{"compound": "Ni3Au2Zn4", "space_group": "C2/m", "method": "DFT-r2SCAN", "colour parameter L*": 78, "CIE a*": 3, "CIELAB b* (+ yellow, − blue)": 6, "chroma (C*ab)": 7}
{"compound": "Ru2Ir3", "space_group": "P21/m", "method": "DFT-r2SCAN", "colour parameter L*": 86, "CIE a*": -2, "CIELAB b* (+ yellow, − blue)": -4, "chroma (C*ab)": 4}
{"compound": "LaPt4In4", "space_group": "P63/mmc", "method": "DFT-r2SCAN", "colour parameter L*": 76, "CIE a*": 1, "CIELAB b* (+ yellow, − blue)": 3, "chroma (C*ab)": 3}
{"compound": "MnNiRh4Ga2", "space_group": "P4/mmm", "method": "DFT-r2SCAN", "colour parameter L*": 79, "CIE a*": -1, "CIELAB b* (+ yellow, − blue)": 0.00, "chroma (C*ab)": 1}
{"compound": "ScPdAuIn", "space_group": "F-43m", "method": "DFT-r2SCAN", "colour parameter L*": 72, "CIE a*": 16, "CIELAB b* (+ yellow, − blue)": 12, "chroma (C*ab)": 20}
{"compound": "Cu2In3Ga9", "space_group": "Immm", "method": "DFT-r2SCAN", "colour parameter L*": 93, "CIE a*": 0.00, "CIELAB b* (+ yellow, − blue)": 0.00, "chroma (C*ab)": 0.00}
{"compound": "LaMg9Ni3", "space_group": "C2/m", "method": "DFT-r2SCAN", "colour parameter L*": 84, "CIE a*": -3, "CIELAB b* (+ yellow, − blue)": 2, "chroma (C*ab)": 4}
{"compound": "MgHf2Zr3", "space_group": "P4/mmm", "method": "DFT-r2SCAN", "colour parameter L*": 81, "CIE a*": 1, "CIELAB b* (+ yellow, − blue)": 3, "chroma (C*ab)": 3}